Q: What does r²SCAN give for BaMnO₂ in P3₁21?
A: The formation energy is -2.44 eV/atom.